Computed values

crystal & space group & functional & result \\
\hline
orthorhombic Rh3PtSn2 & Pmc2_1 & r2SCAN & occupation n_5p per Sn atom 2.5; mean energy of the filled tin 5p states measured from the Fermi level -4.35 eV \\
Ta2WCr & Fm-3m & r2SCAN & occupation n_5d per Ta atom 4.0; mean energy of the filled tantalum 5d states measured from the Fermi level -2.18 eV; occupation n_5d per W atom 5.1; mean energy of the filled tungsten 5d states measured from the Fermi level -2.08 eV; occupation n_3d per Cr atom 5.1; mean energy of the filled chromium 3d states measured from the Fermi level -1.60 eV \\